Simulation summary

[r²SCAN+U] Cs2KCoF6 (space group #71): bandgap pressure coefficient αP = 0.3 meV/GPa, calculated hydrostatic deformation potential of the gap (dE_g/dlnV) = -0.01 eV, calculated derivative of the smallest direct gap with respect to ln V = -0.18 eV, logarithmic volume derivative of the magnetic moment = 0.01, modulus of hydrostatic compression = 40.6 GPa
[r²SCAN+U] CrV2O6 (space group #2): bandgap pressure coefficient αP = -2.6 meV/GPa, calculated hydrostatic deformation potential of the gap (dE_g/dlnV) = 0.21 eV, calculated derivative of the smallest direct gap with respect to ln V = -0.02 eV, logarithmic volume derivative of the magnetic moment = 0.13, modulus of hydrostatic compression = 79.5 GPa
[r²SCAN+rVV10] ordered MgSnAs1.5P0.5 (space group #5): bandgap pressure coefficient αP = 86.0 meV/GPa, calculated hydrostatic deformation potential of the gap (dE_g/dlnV) = -4.92 eV, calculated derivative of the smallest direct gap with respect to ln V = -4.92 eV, modulus of hydrostatic compression = 57.2 GPa
[r²SCAN+U] K2Mn3V2O8(OH)2 (space group #12): bandgap pressure coefficient αP = -56.0 meV/GPa, calculated hydrostatic deformation potential of the gap (dE_g/dlnV) = 3.63 eV, calculated derivative of the smallest direct gap with respect to ln V = 3.53 eV, logarithmic volume derivative of the magnetic moment = 0.09, modulus of hydrostatic compression = 64.9 GPa
[r²SCAN] Er2OS2 (space group #14) (remark: 4f levels left out): bandgap pressure coefficient αP = -17.5 meV/GPa, calculated hydrostatic deformation potential of the gap (dE_g/dlnV) = 1.77 eV, calculated derivative of the smallest direct gap with respect to ln V = 2.29 eV, modulus of hydrostatic compression = 101 GPa
[r²SCAN] Rb3TlO3 (space group #14): bandgap pressure coefficient αP = 55.8 meV/GPa, calculated hydrostatic deformation potential of the gap (dE_g/dlnV) = -1.85 eV, calculated derivative of the smallest direct gap with respect to ln V = -1.93 eV, modulus of hydrostatic compression = 33.2 GPa
[r²SCAN] double perovskite Ca2ScNbO6: bandgap pressure coefficient αP = 10.6 meV/GPa, calculated hydrostatic deformation potential of the gap (dE_g/dlnV) = -1.77 eV, calculated derivative of the smallest direct gap with respect to ln V = -1.77 eV, modulus of hydrostatic compression = 166 GPa
[r²SCAN+rVV10] Ca2Al2Se5 (space group #164): bandgap pressure coefficient αP = 72.8 meV/GPa, calculated hydrostatic deformation potential of the gap (dE_g/dlnV) = -2.61 eV, calculated derivative of the smallest direct gap with respect to ln V = -2.61 eV, modulus of hydrostatic compression = 35.8 GPa